Calculated properties

When the gas-phase dissociation BEtCl2⁻ → BCl2⁻ + C2H5 is calculated with ωB97M-V//ωB97X-D3(BJ) (remark: not checked against measurements; the ion is at best metastable), the dissociation energy at 0 K is 3.00 eV.

When the gas-phase dissociation n-C3F7OCH3⁺ (in loosely held pieces) → n-C3F7⁺ + OCH3 (parent molecule: heptafluoropropyl methyl ether) is calculated with ωB97M-V//ωB97X-D3(BJ) (remark: not checked against measurements), the dissociation energy at 0 K is 2.33 eV.

We ran ωB97M-V//ωB97X-D3(BJ) on the unimolecular decomposition of the free RuCl(CO) cation to Cl + Ru(CO)⁺ (remark: not checked against measurements) and found that its dissociation energy at 0 K is 2.52 eV.

When the gas-phase dissociation TiCl3(OSiMe3)⁻ → TiCl3 + OSiMe3⁻ is calculated with ωB97M-V//ωB97X-D3(BJ) (remark: not checked against measurements), the dissociation energy at 0 K is 4.26 eV.